{"formula": "orthorhombic Pb₂TiO₆", "sg": "Pbcn", "xc": "PET-MAD, harmonic, on a structure that the potential relaxed and DFT didn't", "frequency of the softest zone-centre optic mode with a machine-learning interatomic potential (negative when imaginary) [cm-1]": 54, "ω_max(Γ) (MLIP, no LO-TO splitting) [cm-1]": 714, "lowest phonon frequency at cell-doubling wavevectors from a machine-learning potential (negative if imaginary) [cm-1]": 31, "most negative phonon frequency (MLIP, 0 if no imaginary modes) [cm-1]": 0, "maximum phonon frequency (machine-learning potential) [cm-1]": 714, "⟨ωph⟩ (ML potential) [cm-1]": 330}
{"formula": "tetragonal Hf₂GeN₄", "sg": "I4̄2d", "xc": "PET-MAD, harmonic, on a structure that the potential relaxed and DFT didn't", "frequency of the softest zone-centre optic mode with a machine-learning interatomic potential (negative when imaginary) [cm-1]": 89, "ω_max(Γ) (MLIP, no LO-TO splitting) [cm-1]": 814, "lowest phonon frequency at cell-doubling wavevectors from a machine-learning potential (negative if imaginary) [cm-1]": 72, "most negative phonon frequency (MLIP, 0 if no imaginary modes) [cm-1]": 0, "maximum phonon frequency (machine-learning potential) [cm-1]": 862, "⟨ωph⟩ (ML potential) [cm-1]": 399}
{"formula": "LaSi3As5", "sg": "Cmcm", "xc": "PET-MAD, harmonic, on a structure that the potential relaxed and DFT didn't", "frequency of the softest zone-centre optic mode with a machine-learning interatomic potential (negative when imaginary) [cm-1]": 49, "ω_max(Γ) (MLIP, no LO-TO splitting) [cm-1]": 444, "lowest phonon frequency at cell-doubling wavevectors from a machine-learning potential (negative if imaginary) [cm-1]": 26, "most negative phonon frequency (MLIP, 0 if no imaginary modes) [cm-1]": 0, "maximum phonon frequency (machine-learning potential) [cm-1]": 453, "⟨ωph⟩ (ML potential) [cm-1]": 207}
{"formula": "orthorhombic Ti₄CoIr", "sg": "Cmmm", "xc": "PET-OMat, harmonic, on a structure that the potential relaxed and DFT didn't", "frequency of the softest zone-centre optic mode with a machine-learning interatomic potential (negative when imaginary) [cm-1]": 133, "ω_max(Γ) (MLIP, no LO-TO splitting) [cm-1]": 341, "lowest phonon frequency at cell-doubling wavevectors from a machine-learning potential (negative if imaginary) [cm-1]": 86, "most negative phonon frequency (MLIP, 0 if no imaginary modes) [cm-1]": 0, "maximum phonon frequency (machine-learning potential) [cm-1]": 341, "⟨ωph⟩ (ML potential) [cm-1]": 199}
{"formula": "monoclinic Pt₂Ga₂Te₅", "sg": "C2/m", "xc": "PET-MAD, harmonic, on a structure that the potential relaxed and DFT didn't", "frequency of the softest zone-centre optic mode with a machine-learning interatomic potential (negative when imaginary) [cm-1]": 32, "ω_max(Γ) (MLIP, no LO-TO splitting) [cm-1]": 239, "lowest phonon frequency at cell-doubling wavevectors from a machine-learning potential (negative if imaginary) [cm-1]": 13, "most negative phonon frequency (MLIP, 0 if no imaginary modes) [cm-1]": 0, "maximum phonon frequency (machine-learning potential) [cm-1]": 245, "⟨ωph⟩ (ML potential) [cm-1]": 120}
{"formula": "orthorhombic Cu₂AuGe", "sg": "Pmma", "xc": "PET-MAD, harmonic, on a structure that the potential relaxed and DFT didn't", "frequency of the softest zone-centre optic mode with a machine-learning interatomic potential (negative when imaginary) [cm-1]": 9, "ω_max(Γ) (MLIP, no LO-TO splitting) [cm-1]": 304, "lowest phonon frequency at cell-doubling wavevectors from a machine-learning potential (negative if imaginary) [cm-1]": 4, "most negative phonon frequency (MLIP, 0 if no imaginary modes) [cm-1]": 0, "maximum phonon frequency (machine-learning potential) [cm-1]": 304, "⟨ωph⟩ (ML potential) [cm-1]": 144}
{"formula": "orthorhombic TaPd₂Ge₃", "sg": "Pmc2₁", "xc": "PET-MAD, harmonic, on a structure that the potential relaxed and DFT didn't", "frequency of the softest zone-centre optic mode with a machine-learning interatomic potential (negative when imaginary) [cm-1]": 81, "ω_max(Γ) (MLIP, no LO-TO splitting) [cm-1]": 250, "lowest phonon frequency at cell-doubling wavevectors from a machine-learning potential (negative if imaginary) [cm-1]": 43, "most negative phonon frequency (MLIP, 0 if no imaginary modes) [cm-1]": 0, "maximum phonon frequency (machine-learning potential) [cm-1]": 260, "⟨ωph⟩ (ML potential) [cm-1]": 155}
{"formula": "orthorhombic Nd₂PdPb", "sg": "Pnma", "xc": "PET-OMat, harmonic, on a structure that the potential relaxed and DFT didn't", "frequency of the softest zone-centre optic mode with a machine-learning interatomic potential (negative when imaginary) [cm-1]": 36, "ω_max(Γ) (MLIP, no LO-TO splitting) [cm-1]": 160, "lowest phonon frequency at cell-doubling wavevectors from a machine-learning potential (negative if imaginary) [cm-1]": 21, "most negative phonon frequency (MLIP, 0 if no imaginary modes) [cm-1]": 0, "maximum phonon frequency (machine-learning potential) [cm-1]": 167, "⟨ωph⟩ (ML potential) [cm-1]": 85}